Relaxed structures from a DFT study of Mn on Ge's site at the 90° Shockley partial in Ge (Fd-3m)

They can include metastable forms and reference structures, such as a clean host or a free molecule. Learned potentials proposed many of the starting structures, and made any amorphous part.

The defect in the dipole's cell (Ge575Mn, net moment 3 μB), relaxed in r2SCAN:
576
Lattice="19.6666 -19.7399 -0.006 21.9507 19.7399 -0.0039 0 0 16.0607" pbc="T T T"
Ge 17.178 -13.562 0.045
Ge 24.102 -13.558 0.041
Ge 19.491 -12.74 0.037
Ge 26.369 -12.691 0.032
Ge 12.452 -10.284 0.032
Ge 19.459 -10.278 -0.005
Ge 14.792 -9.449 -0.002
Ge 10.131 -6.04 0.049
Ge 32.067 6.042 0.04
Ge 34.4 6.949 0.045
Ge 27.416 9.454 -0.003
Ge 29.754 10.29 0.029
Ge 15.826 12.707 0.02
Ge 22.71 12.745 0.034
Ge 18.096 13.57 0.033
Ge 25.022 13.566 0.045
Ge 21.933 -16.855 0.097
Ge 17.276 -16.024 0.083
Ge 7.8 -6.944 0.053
Ge 10.12 -3.516 0.072
Ge 33.149 -3.02 0.098
Ge 5.274 -2.869 0.112
Ge 36.916 2.877 0.09
Ge 9.039 3.031 0.118
Ge 32.056 3.514 0.057
Ge 4.536 3.728 0.101
Ge 17.994 16.024 0.086
Ge 24.918 16.029 0.088
Ge 20.264 16.866 0.09
Ge 39.583 -0.415 0.159
Ge 2.578 0.422 0.195
Ge 37.204 0.409 0.205
Ge 4.934 -0.408 0.266
Ge 32.619 -0.647 0.482
Ge 9.488 0.653 0.551
Ge 30.255 -0.653 1.498
Ge 11.866 0.669 1.494
Ge 16.45 -0.412 1.768
Ge 18.813 0.413 1.832
Ge 25.717 0.424 1.812
Ge 29.774 -10.225 1.944
Ge 32.088 -7.095 1.944
Ge 25.223 -6.991 1.948
Ge 20.661 -6.163 1.949
Ge 27.522 -6.187 1.929
Ge 20.773 -3.701 1.909
Ge 27.581 -3.748 1.888
Ge 13.731 -3.627 1.901
Ge 29.893 -3.046 1.879
Ge 16.135 -2.862 1.896
Ge 23.103 -2.86 1.902
Ge 23.374 -0.406 1.853
Ge 19.103 2.865 1.892
Ge 26.066 2.872 1.905
Ge 12.308 3.051 1.867
Ge 28.468 3.637 1.909
Ge 21.436 3.706 1.903
Ge 14.621 3.756 1.881
Ge 14.678 6.197 1.922
Ge 21.545 6.169 1.944
Ge 16.98 6.999 1.942
Ge 10.12 7.1 1.942
Ge 12.432 10.231 1.949
Ge 15.991 -12.745 2.046
Ge 22.951 -12.734 2.042
Ge 15.969 -10.272 2.01
Ge 22.913 -10.278 1.998
Ge 18.298 -9.454 1.998
Ge 11.287 -9.422 2.041
Ge 25.203 -9.436 1.988
Ge 18.332 -6.989 1.956
Ge 11.304 -6.91 2.044
Ge 34.356 -6.242 2.032
Ge 13.663 -6.113 1.96
Ge 28.542 6.123 1.963
Ge 30.901 6.92 2.037
Ge 23.875 6.993 1.953
Ge 16.998 9.445 1.98
Ge 30.918 9.431 2.039
Ge 23.908 9.46 1.995
Ge 19.29 10.285 1.993
Ge 26.237 10.278 2.008
Ge 19.249 12.741 2.035
Ge 26.213 12.753 2.046
Ge 21.542 13.571 2.046
Ge 18.471 -16.849 2.097
Ge 20.764 -16.02 2.094
Ge 13.665 -13.586 2.06
Ge 20.658 -13.563 2.05
Ge 6.587 -6.145 2.066
Ge 34.294 -3.809 2.087
Ge 6.508 -3.669 2.106
Ge 36.515 -2.884 2.098
Ge 8.827 -2.767 2.118
Ge 33.369 2.782 2.092
Ge 5.686 2.897 2.119
Ge 35.691 3.678 2.087
Ge 7.909 3.825 2.114
Ge 7.848 6.257 2.051
Ge 21.433 16.029 2.09
Ge 23.725 16.856 2.102
Ge 1.451 -0.42 2.187
Ge 40.71 0.424 2.164
Ge 36.124 -0.434 2.255
Ge 6.049 0.444 2.296
Ge 33.736 0.332 2.402
Ge 8.43 -0.323 2.486
Ge 12.932 -0.309 3.578
Ge 29.259 0.316 3.599
Ge 26.866 -0.417 3.774
Ge 15.333 0.427 3.754
Ge 28.628 -7.026 3.937
Ge 30.943 -6.325 3.936
Ge 30.947 -3.924 3.907
Ge 17.282 -3.697 3.912
Ge 24.218 -3.688 3.912
Ge 19.641 -2.874 3.913
Ge 26.536 -2.865 3.89
Ge 12.561 -2.759 3.901
Ge 19.919 -0.419 3.855
Ge 22.265 0.429 3.863
Ge 29.639 2.768 3.904
Ge 15.672 2.874 3.881
Ge 22.562 2.882 3.913
Ge 17.992 3.695 3.904
Ge 24.921 3.709 3.917
Ge 11.257 3.933 3.9
Ge 18.093 6.154 3.945
Ge 11.261 6.334 3.937
Ge 13.577 7.034 3.937
Ge 26.369 -12.69 4.047
Ge 12.454 -10.281 4.047
Ge 19.461 -10.274 4.01
Ge 26.337 -10.255 3.999
Ge 14.793 -9.447 4.013
Ge 21.772 -9.446 4
Ge 28.627 -9.444 3.953
Ge 14.824 -6.963 3.973
Ge 21.804 -6.986 3.961
Ge 17.177 -6.164 3.959
Ge 24.113 -6.147 3.951
Ge 25.027 6.175 3.961
Ge 20.405 6.992 3.958
Ge 27.38 6.976 3.974
Ge 13.579 9.453 3.958
Ge 20.434 9.453 3.996
Ge 27.413 9.46 4.014
Ge 15.869 10.266 3.993
Ge 22.746 10.28 4.008
Ge 29.752 10.293 4.045
Ge 15.836 12.7 4.038
Ge 22.71 12.743 4.048
Ge 18.102 13.569 4.049
Ge 21.933 -16.855 4.109
Ge 17.284 -16.019 4.098
Ge 17.182 -13.558 4.059
Ge 24.103 -13.559 4.056
Ge 19.494 -12.736 4.051
Ge 7.799 -6.943 4.069
Ge 10.131 -6.039 4.064
Ge 10.12 -3.515 4.087
Ge 33.168 -3.019 4.108
Ge 5.274 -2.869 4.125
Ge 36.928 2.879 4.105
Ge 9.038 3.03 4.133
Ge 32.082 3.525 4.07
Ge 4.536 3.728 4.115
Ge 32.074 6.049 4.055
Ge 34.406 6.955 4.059
Ge 25.022 13.564 4.06
Ge 18.003 16.023 4.099
Ge 24.919 16.027 4.102
Ge 20.272 16.866 4.107
Ge 39.612 -0.413 4.186
Ge 2.578 0.422 4.199
Ge 37.253 0.417 4.235
Ge 4.934 -0.408 4.274
Ge 32.711 -0.638 4.505
Ge 9.484 0.651 4.566
Ge 30.351 -0.658 5.507
Ge 11.862 0.668 5.51
Ge 16.453 -0.412 5.791
Ge 25.759 0.423 5.808
Ge 27.53 -6.182 5.941
Ge 20.778 -3.698 5.924
Ge 27.593 -3.742 5.904
Ge 13.732 -3.626 5.918
Ge 29.907 -3.037 5.892
Ge 16.136 -2.861 5.915
Ge 23.111 -2.857 5.917
Ge 23.4 -0.404 5.857
Ge 18.815 0.414 5.861
Ge 19.101 2.866 5.912
Ge 26.077 2.873 5.916
Ge 12.306 3.05 5.883
Ge 28.478 3.643 5.921
Ge 21.435 3.706 5.928
Ge 14.62 3.757 5.898
Ge 14.677 6.198 5.942
Ge 15.972 -10.269 6.025
Ge 22.917 -10.274 6.012
Ge 29.774 -10.224 5.957
Ge 18.301 -9.451 6.013
Ge 25.208 -9.431 6.001
Ge 32.087 -7.087 5.954
Ge 18.335 -6.986 5.971
Ge 25.23 -6.986 5.963
Ge 20.665 -6.161 5.964
Ge 34.36 -6.247 6.045
Ge 13.664 -6.111 5.976
Ge 28.545 6.127 5.975
Ge 21.544 6.169 5.964
Ge 16.98 6.996 5.957
Ge 23.875 6.994 5.976
Ge 10.119 7.102 5.957
Ge 17 9.44 5.995
Ge 23.907 9.461 6.014
Ge 12.431 10.238 5.963
Ge 19.291 10.283 6.009
Ge 26.237 10.278 6.028
Ge 19.253 12.739 6.05
Ge 18.481 -16.845 6.112
Ge 20.771 -16.016 6.109
Ge 13.671 -13.582 6.075
Ge 20.663 -13.559 6.065
Ge 15.996 -12.742 6.061
Ge 22.955 -12.73 6.057
Ge 11.289 -9.418 6.056
Ge 11.304 -6.908 6.06
Ge 6.585 -6.143 6.082
Ge 34.303 -3.816 6.099
Ge 6.505 -3.667 6.121
Ge 36.524 -2.885 6.11
Ge 8.825 -2.766 6.134
Ge 33.383 2.78 6.109
Ge 5.684 2.896 6.134
Ge 35.701 3.683 6.101
Ge 7.906 3.825 6.129
Ge 7.848 6.257 6.066
Ge 30.904 6.924 6.05
Ge 30.92 9.434 6.053
Ge 26.212 12.753 6.064
Ge 21.546 13.569 6.061
Ge 21.44 16.026 6.105
Ge 23.73 16.856 6.117
Ge 1.473 -0.418 6.202
Ge 40.747 0.431 6.179
Ge 36.162 -0.431 6.273
Ge 6.041 0.443 6.311
Ge 33.78 0.333 6.436
Ge 8.424 -0.323 6.501
Ge 12.927 -0.31 7.593
Ge 29.294 0.33 7.581
Ge 26.9 -0.412 7.781
Ge 15.325 0.426 7.769
Ge 30.96 -3.913 7.925
Ge 17.289 -3.695 7.928
Ge 24.229 -3.682 7.927
Ge 19.652 -2.872 7.931
Ge 26.549 -2.859 7.906
Ge 12.559 -2.759 7.916
Ge 19.95 -0.418 7.875
Ge 22.314 0.422 7.889
Ge 29.655 2.777 7.914
Ge 15.67 2.873 7.896
Ge 22.575 2.879 7.931
Ge 17.989 3.698 7.922
Ge 24.937 3.697 7.938
Ge 11.256 3.935 7.915
Ge 19.466 -10.27 8.025
Ge 26.339 -10.252 8.013
Ge 14.797 -9.443 8.028
Ge 21.776 -9.442 8.015
Ge 28.628 -9.44 7.967
Ge 14.828 -6.959 7.988
Ge 21.809 -6.982 7.975
Ge 28.632 -7.02 7.952
Ge 30.946 -6.315 7.952
Ge 17.182 -6.161 7.975
Ge 24.119 -6.142 7.966
Ge 18.092 6.157 7.962
Ge 25.034 6.167 7.979
Ge 11.26 6.337 7.952
Ge 13.573 7.044 7.955
Ge 20.403 6.994 7.974
Ge 27.387 6.966 7.993
Ge 13.574 9.466 7.977
Ge 20.433 9.455 8.013
Ge 27.416 9.454 8.032
Ge 15.87 10.261 8.007
Ge 22.745 10.283 8.026
Ge 15.839 12.692 8.049
Ge 21.932 -16.854 8.127
Ge 17.294 -16.013 8.112
Ge 17.189 -13.552 8.074
Ge 24.103 -13.557 8.071
Ge 19.5 -12.732 8.066
Ge 26.37 -12.687 8.062
Ge 12.457 -10.276 8.062
Ge 7.798 -6.942 8.084
Ge 10.131 -6.038 8.079
Ge 10.119 -3.515 8.102
Ge 33.186 -3.018 8.118
Ge 5.274 -2.868 8.144
Ge 36.941 2.886 8.118
Ge 9.037 3.031 8.148
Ge 32.095 3.536 8.08
Ge 4.536 3.729 8.131
Ge 32.08 6.057 8.068
Ge 34.412 6.96 8.073
Ge 29.753 10.293 8.06
Ge 22.71 12.746 8.066
Ge 18.105 13.565 8.063
Ge 25.022 13.567 8.077
Ge 18.009 16.018 8.109
Ge 24.918 16.03 8.12
Ge 20.277 16.864 8.118
Ge 39.648 -0.412 8.19
Ge 2.574 0.423 8.225
Ge 37.31 0.428 8.233
Ge 4.932 -0.407 8.297
Ge 32.732 -0.636 8.507
Ge 9.482 0.653 8.581
Ge 30.37 -0.632 9.506
Ge 11.859 0.668 9.525
Ge 16.45 -0.412 9.799
Ge 20.792 -3.695 9.942
Ge 27.605 -3.732 9.923
Ge 13.731 -3.626 9.932
Ge 29.918 -3.013 9.909
Ge 16.135 -2.861 9.927
Ge 23.13 -2.855 9.939
Ge 23.461 -0.407 9.891
Ge 18.812 0.414 9.865
Ge 25.855 0.403 9.863
Ge 19.103 2.867 9.924
Ge 26.097 2.861 9.94
Ge 12.305 3.05 9.897
Ge 28.496 3.62 9.947
Ge 21.437 3.707 9.939
Ge 14.619 3.757 9.912
Ge 15.976 -10.263 10.04
Ge 22.918 -10.272 10.028
Ge 29.773 -10.218 9.973
Ge 18.305 -9.447 10.028
Ge 25.209 -9.428 10.016
Ge 32.075 -7.062 9.983
Ge 18.341 -6.982 9.987
Ge 25.233 -6.981 9.978
Ge 20.672 -6.157 9.98
Ge 27.533 -6.173 9.955
Ge 13.664 -6.111 9.991
Ge 28.555 6.113 9.997
Ge 14.677 6.197 9.953
Ge 21.545 6.17 9.977
Ge 16.978 7 9.975
Ge 23.876 6.994 9.989
Ge 10.119 7.106 9.972
Ge 16.998 9.445 10.014
Ge 23.908 9.461 10.028
Ge 12.424 10.257 9.985
Ge 19.29 10.285 10.025
Ge 26.238 10.277 10.042
Ge 18.476 -16.847 10.132
Ge 20.768 -16.017 10.127
Ge 13.68 -13.571 10.089
Ge 20.661 -13.559 10.081
Ge 16.003 -12.735 10.076
Ge 22.954 -12.729 10.073
Ge 11.29 -9.418 10.071
Ge 11.304 -6.908 10.074
Ge 34.363 -6.257 10.055
Ge 6.587 -6.144 10.098
Ge 34.309 -3.835 10.106
Ge 6.506 -3.668 10.138
Ge 36.526 -2.894 10.115
Ge 8.825 -2.766 10.15
Ge 33.403 2.802 10.115
Ge 5.685 2.898 10.15
Ge 35.715 3.697 10.113
Ge 7.907 3.828 10.144
Ge 7.848 6.261 10.082
Ge 30.908 6.927 10.065
Ge 30.921 9.436 10.067
Ge 19.25 12.741 10.067
Ge 26.213 12.753 10.079
Ge 21.543 13.572 10.079
Ge 21.435 16.03 10.124
Ge 23.727 16.858 10.137
Ge 1.462 -0.417 10.23
Ge 36.225 -0.434 10.248
Ge 40.726 0.427 10.213
Ge 6.045 0.445 10.328
Ge 33.89 0.369 10.369
Ge 8.426 -0.323 10.517
Ge 12.929 -0.309 11.607
Ge 29.546 0.27 11.699
Ge 27.045 -0.432 11.846
Ge 15.328 0.426 11.781
Ge 17.287 -3.695 11.94
Ge 24.247 -3.683 11.949
Ge 19.648 -2.872 11.94
Ge 26.575 -2.862 11.941
Ge 12.56 -2.759 11.931
Ge 19.936 -0.418 11.875
Ge 22.293 0.424 11.879
Ge 29.699 2.765 11.946
Ge 15.67 2.873 11.91
Ge 22.574 2.88 11.94
Ge 17.99 3.697 11.934
Ge 24.937 3.699 11.947
Ge 11.256 3.934 11.93
Ge 19.464 -10.272 12.041
Ge 26.339 -10.247 12.029
Ge 14.798 -9.442 12.043
Ge 21.776 -9.444 12.031
Ge 28.629 -9.432 11.983
Ge 14.828 -6.959 12.003
Ge 21.812 -6.982 11.992
Ge 28.63 -7.008 11.97
Ge 30.929 -6.263 11.979
Ge 17.181 -6.161 11.988
Ge 24.124 -6.142 11.984
Ge 30.933 -3.838 11.985
Ge 18.092 6.156 11.976
Ge 25.034 6.167 11.99
Ge 11.26 6.337 11.966
Ge 13.575 7.039 11.965
Ge 20.403 6.994 11.988
Ge 27.388 6.964 12.005
Ge 13.575 9.459 11.984
Ge 20.433 9.455 12.028
Ge 27.417 9.452 12.045
Ge 15.867 10.268 12.027
Ge 22.745 10.282 12.04
Ge 21.934 -16.853 12.143
Ge 17.283 -16.02 12.131
Ge 17.182 -13.558 12.091
Ge 24.104 -13.554 12.087
Ge 19.495 -12.735 12.083
Ge 26.371 -12.684 12.078
Ge 12.46 -10.273 12.077
Ge 7.799 -6.944 12.1
Ge 10.131 -6.039 12.095
Ge 10.12 -3.516 12.117
Ge 33.189 -3.004 12.101
Ge 36.924 2.879 12.14
Ge 32.106 3.552 12.091
Ge 4.537 3.731 12.147
Ge 32.089 6.067 12.079
Ge 34.416 6.966 12.087
Ge 29.754 10.291 12.076
Ge 15.83 12.703 12.074
Ge 22.71 12.745 12.08
Ge 18.099 13.567 12.08
Ge 25.022 13.566 12.092
Ge 17.998 16.021 12.127
Ge 24.918 16.029 12.136
Ge 20.268 16.865 12.141
Ge 5.274 -2.868 12.159
Ge 39.608 -0.414 12.231
Ge 2.579 0.424 12.242
Ge 9.037 3.031 12.163
Ge 32.707 -0.606 12.272
Ge 4.935 -0.407 12.312
Ge 37.243 0.414 12.281
Ge 9.484 0.652 12.596
Ge 11.862 0.669 13.54
Mn 30.694 -0.496 13.755
Ge 16.452 -0.412 13.813
Ge 25.789 0.402 13.82
Ge 13.732 -3.626 13.946
Ge 16.135 -2.862 13.941
Ge 23.115 -2.859 13.944
Ge 23.417 -0.407 13.873
Ge 18.814 0.414 13.877
Ge 19.103 2.866 13.937
Ge 26.092 2.857 13.942
Ge 12.307 3.051 13.912
Ge 21.437 3.706 13.95
Ge 14.62 3.757 13.926
Ge 22.919 -10.27 14.044
Ge 29.772 -10.221 13.986
Ge 18.298 -9.455 14.043
Ge 25.211 -9.425 14.034
Ge 32.073 -7.08 13.977
Ge 18.334 -6.988 14.001
Ge 25.237 -6.976 13.998
Ge 20.665 -6.162 13.993
Ge 27.54 -6.169 13.982
Ge 13.664 -6.112 14.005
Ge 20.781 -3.699 13.951
Ge 27.647 -3.722 13.958
Ge 29.921 -2.89 13.999
Ge 28.498 3.618 13.956
Ge 28.552 6.11 14.007
Ge 14.678 6.197 13.967
Ge 21.545 6.169 13.99
Ge 16.979 6.999 13.989
Ge 23.876 6.994 14.001
Ge 10.118 7.103 13.986
Ge 16.998 9.444 14.028
Ge 23.908 9.461 14.042
Ge 12.427 10.242 13.988
Ge 19.289 10.286 14.04
Ge 18.475 -16.846 14.147
Ge 20.768 -16.017 14.142
Ge 13.66 -13.59 14.106
Ge 20.661 -13.559 14.097
Ge 15.988 -12.749 14.093
Ge 22.955 -12.728 14.088
Ge 15.968 -10.273 14.056
Ge 11.289 -9.42 14.087
Ge 11.304 -6.91 14.09
Ge 34.342 -6.233 14.074
Ge 6.587 -6.145 14.113
Ge 34.277 -3.799 14.125
Ge 36.507 -2.898 14.139
Ge 33.351 2.777 14.14
Ge 35.682 3.67 14.134
Ge 7.847 6.259 14.096
Ge 30.907 6.92 14.08
Ge 30.921 9.431 14.083
Ge 26.238 10.277 14.055
Ge 19.249 12.743 14.082
Ge 26.213 12.752 14.093
Ge 21.543 13.57 14.093
Ge 21.434 16.027 14.139
Ge 6.507 -3.668 14.152
Ge 8.826 -2.766 14.165
Ge 1.463 -0.418 14.242
Ge 40.729 0.429 14.226
Ge 5.686 2.898 14.165
Ge 7.908 3.826 14.159
Ge 23.725 16.857 14.15
Ge 36.07 -0.46 14.281
Ge 6.046 0.444 14.344
Ge 33.625 0.303 14.398
Ge 8.428 -0.323 14.533
Ge 12.931 -0.31 15.622
Ge 29.171 0.254 15.604
Ge 15.33 0.426 15.795
Ge 26.522 -2.868 15.937
Ge 12.56 -2.76 15.946
Ge 19.935 -0.419 15.889
Ge 26.815 -0.416 15.857
Ge 22.291 0.424 15.891
Ge 15.671 2.873 15.924
Ge 17.991 3.696 15.949
Ge 11.258 3.935 15.945
Ge 26.335 -10.256 16.045
Ge 21.769 -9.449 16.046
Ge 28.626 -9.449 16
Ge 14.824 -6.963 16.018
Ge 21.8 -6.99 16.007
Ge 28.627 -7.029 15.988
Ge 30.942 -6.343 15.989
Ge 17.178 -6.164 16.004
Ge 24.107 -6.151 15.998
Ge 30.935 -3.942 15.956
Ge 17.285 -3.697 15.955
Ge 24.212 -3.694 15.96
Ge 19.646 -2.874 15.955
Ge 29.619 2.717 15.969
Ge 22.572 2.879 15.952
Ge 24.934 3.699 15.952
Ge 18.093 6.155 15.99
Ge 25.033 6.167 16.002
Ge 11.261 6.337 15.981
Ge 13.576 7.039 15.979
Ge 20.403 6.994 16.002
Ge 27.387 6.966 16.016
Ge 13.575 9.46 15.997
Ge 20.433 9.455 16.042
Ge 15.866 10.271 16.038
Ge 22.745 10.282 16.054
